First-principles data

Calculations on molybdenum at an interstitial site in tetragonal barium titanate (Δμ<sub>i</sub> = 0 for all elements, relative to the elemental phases) with rev-vdW-DF2 with HSE06 band edges (remark: the perfect host is probably unstable at 0 K; a lower state may be missing; an unsure finite-size correction; not checked against measurements) yield a formation energy with Fermi level in mid gap of 2.41 eV and a most stable charge with Fermi level in mid gap of 6 e.
Calculations on substitutional chromium on the zirconium site in zirconia in Pca2<sub>1</sub> (Δμ<sub>i</sub> = 0 for all elements, relative to the elemental phases) with DFT-HSE06 (remark: a hybrid suits this metal reservoir poorly; not checked against measurements) yield a formation energy with Fermi level in mid gap of 5.05 eV, a most stable charge with Fermi level in mid gap of -1 e, a formation energy with Fermi level at valence band top (charge +2) of 4.57 eV, a formation energy with Fermi level at valence band top (charge +1) of 5.00 eV, a formation energy with Fermi level at valence band top (charge 0) of 6.14 eV and a formation energy with Fermi level at valence band top (charge -1) of 7.81 eV.
With rev-vdW-DF2 with HSE06 band edges, we obtain for substitutional tellurium on the selenium site in 2H-tungsten diselenide (Δμ<sub>i</sub> = 0 for all elements, relative to the elemental phases) (remark: not checked against measurements) a formation energy with Fermi level in mid gap of 0.86 eV and a most stable charge with Fermi level in mid gap of 0.00 e.
Calculations on substitutional hafnium on the gallium site in corundum-type gallium oxide (Δμ<sub>i</sub> = 0 for all elements, relative to the elemental phases) with DFT-HSE06 (remark: a hybrid suits this metal reservoir poorly; not checked against measurements) yield a formation energy with Fermi level in mid gap of -4.78 eV, a most stable charge with Fermi level in mid gap of 1 e and a formation energy with Fermi level at valence band top (charge +1) of -7.10 eV.
Calculations on substitutional cadmium on the yttrium site in cubic yttrium oxide in Ia-3 (8a site, 6-fold coordinated by O, average neighbour distance 2.28 Å, with elemental reservoirs) with rev-vdW-DF2 with HSE06 band edges (remark: not checked against measurements) yield a formation energy with Fermi level in mid gap of 6.62 eV and a most stable charge with Fermi level in mid gap of -1 e.
Calculations on substitutional germanium on the titanium site in tetragonal lead titanate (Δμ<sub>i</sub> = 0 for all elements, relative to the elemental phases) with rev-vdW-DF2 with HSE06 band edges (remark: not checked against measurements) yield a formation energy with Fermi level in mid gap of 4.83 eV and a most stable charge with Fermi level in mid gap of 0.00 e.
Calculations on a cobalt substitutional in diamond-cubic germanium (Δμ<sub>i</sub> = 0 for all elements, relative to the elemental phases) with r²SCAN with HSE06 band edges (remark: an unsure finite-size correction; not checked against measurements) yield a formation energy with Fermi level in mid gap of 1.38 eV and a most stable charge with Fermi level in mid gap of -1 e.
Calculations on Ga on Ge's site in alpha-quartz GeO2 in P3121 (with the pure elements as reservoirs) with DFT-HSE06 (remark: not checked against measurements) yield a formation energy with Fermi level in mid gap of 1.22 eV, a most stable charge with Fermi level in mid gap of -1 e, a formation energy with Fermi level at valence band top (charge 0) of 2.53 eV and a formation energy with Fermi level at valence band top (charge -1) of 4.14 eV.
With r²SCAN with HSE06 band edges, we obtain for fluorine at an interstitial site in zinc-blende GeSi (Δμ<sub>i</sub> = 0 for all elements, relative to the elemental phases) (remark: a lower state may be missing; not checked against measurements) a formation energy with Fermi level in mid gap of -1.99 eV and a most stable charge with Fermi level in mid gap of -1 e.
With rev-vdW-DF2 with HSE06 band edges, we obtain for palladium at an interstitial site in hexagonal gallium nitride (Δμ<sub>i</sub> = 0 for all elements, relative to the elemental phases) (remark: a lower state may be missing; not checked against measurements) a formation energy with Fermi level in mid gap of 6.09 eV and a most stable charge with Fermi level in mid gap of 0.00 e.
Calculations on manganese at an interstitial site in diamond cubic silicon (Δμ<sub>i</sub> = 0 for all elements, relative to the elemental phases) with DFT-HSE06 (remark: a lower state may be missing; a hybrid suits this metal reservoir poorly; not checked against measurements) yield a formation energy with Fermi level in mid gap of 1.26 eV, a most stable charge with Fermi level in mid gap of 1 e, a formation energy with Fermi level at valence band top (charge +2) of 0.29 eV, a formation energy with Fermi level at valence band top (charge +1) of 0.69 eV and a formation energy with Fermi level at valence band top (charge 0) of 1.65 eV.
Calculations on substitutional chromium on the zinc site in cubic zinc telluride (Δμ<sub>i</sub> = 0 for all elements, relative to the elemental phases) with rev-vdW-DF2 with HSE06 band edges (remark: not checked against measurements) yield a formation energy with Fermi level in mid gap of 1.70 eV and a most stable charge with Fermi level in mid gap of 0.00 e.